We ran HSE06 hybrid DFT on Cs4Ag2TaNbSe8 (F222) and found that its E$_{f}$ is -1.10 eV atom⁻¹.
When BiRbSeTe (R3m) is calculated with r2SCAN meta-GGA, the E$_{f}$ is -0.81 eV atom⁻¹.
We ran HSE06 hybrid DFT on CaLiPdZn (R3m) and found that its E$_{f}$ is -0.48 eV atom⁻¹.
We ran DFT (PBEsol) on CsHg$_{2}$Li$_{2}$RbS$_{4}$ (Cmm2) and found that its E$_{f}$ is -0.92 eV atom⁻¹.
When Cu$_{6}$S$_{7}$SeSnW (R3m) is calculated with HSE06 hybrid DFT, the E$_{f}$ is -0.48 eV atom⁻¹.
We ran HSE06 hybrid DFT on HfN$_{2}$V (Pmmn) (remark: not the ground state; doubtful) and found that its E$_{f}$ is -1.36 eV atom⁻¹.
We ran HSE06 hybrid DFT on AgAlSTe (Cc) and found that its E$_{f}$ is -0.66 eV atom⁻¹.
When Ba$_{3}$Ga$_{3}$Ge$_{2}$O$_{14}$Sb (P321) is calculated with HSE06 hybrid DFT, the E$_{f}$ is -2.23 eV atom⁻¹.
We ran rVV10 on Se$_{6}$Sn$_{2}$Ti (C2/m) and found that its E$_{f}$ is -0.51 eV atom⁻¹.
We ran r2SCAN meta-GGA on HfSeH2 (I4mm) and found that its E$_{f}$ is -0.82 eV atom⁻¹.
When ScGa2AlN4 (Amm2) is calculated with rSCAN (remark: doubtful: it includes the strain energy of another functional's geometry), the E$_{f}$ is -1.10 eV atom⁻¹.
We ran DFT (PBEsol) on AgCu$_{2}$Pt$_{4}$Ti$_{3}$ (Pmmm) and found that its E$_{f}$ is -0.57 eV atom⁻¹.